## O$_6$Pb$_2$ScTa in P2$_1$/c, monoclinic
DFT-PBEsol results
formation energy: -2.43 eV per atom

## CuNiPdSb in Pmmm, orthorhombic
DFT-PBEsol results
formation energy: -0.16 eV per atom

## Al$_2$As$_4$In$_5$N$_3$ in R3m, rhombohedral
DFT (r2SCAN) results
formation energy: -0.17 eV per atom

## HfRh2P2 in P-3m1
PET-OMat-S (machine-learned potential) results
formation energy: -0.95 eV per atom

## Fe$_2$Ir$_2$Pd$_3$ in R3m, rhombohedral
MACE-MPA-0 (machine-learned potential) results
formation energy: 0.00 eV per atom

## S$_2$Se$_4$SnTa$_2$ in P3m1, trigonal
rev-vdW-DF2 results
formation energy: -0.60 eV per atom

## C$_8$CoFeMg$_6$ in P-1, triclinic
PET-OMat-S (machine-learned potential) results
formation energy: 0.19 eV per atom

## Zr2WGe6 in C222
DFT-PBEsol results
formation energy: -0.43 eV per atom

## AuCl$_4$Ga in I-4, tetragonal
WC results
formation energy: -0.77 eV per atom

## CoPdPt$_2$Si$_4$ in Pm, monoclinic
SevenNet-l3i5 (machine-learned potential) results
formation energy: -0.61 eV per atom

## FePt2Ni in P2/m
DFT (LDA) results
formation energy: -0.08 eV per atom

## AsBaMn$_2$P in I4mm, tetragonal
rMS-RPBEl results
remark: doubtful: it includes the strain energy of another functional's geometry
formation energy: -0.64 eV per atom

## BiGd$_4$N$_4$Sb in P4/mmm, tetragonal
DFT (r2SCAN) results
formation energy: -0.94 eV per atom

## S$_4$SeTi in P2/m, monoclinic
r2SCAN+D3(BJ) results
formation energy: -0.65 eV per atom

## Al$_2$CaS$_4$ in I422, tetragonal
RPA@r2SCAN results
formation energy: -1.74 eV per atom

## Al$_2$N$_8$Sc$_3$Y$_3$ in R3m, rhombohedral
DFT (r2SCAN) results
formation energy: -1.76 eV per atom